Simulation summary

formula & symmetry & case & theory & calculated band gap [eV] & expt. \\
\hline
MgHf2Zr & P4mm & - & HSE06 & 0.0 & - \\
CaLa2ThN4 & I4/mmm & - & PBEsol & 0.0 & - \\
RaTe & - & (110) film, about 13 Å thick, with Sr for the outermost Ra & PBEsol & 1.2 & - \\
SnSiGe2 (10-10) & P-3m1 & 10.7 Å film with H-terminated surfaces & SOGGA & 0.3 & - \\
IrBiS & Pca2_1 & - & HSE06 & 1.3 & - \\
wurtzite HgS & P63mc & - & HSE12s & 0.6 & HgS (P3121): band gap 2.1 eV (red form) \\
Cs3RbGd4Se8 & R-3m & - & HISS & 2.7 & - \\
Cd5S2Se3 (100) & C2 & 18.9 Å thin film & HSE06 & 1.5 & - \\